DFT results

Q: What does SevenNet-0 (machine-learned potential) give for a neutral Ti-on-Hf antisite in HfZrTiN3 (Imm2) (30-atom cell, from the pure elements)?
A: The formation energy E_f is 0.2 eV.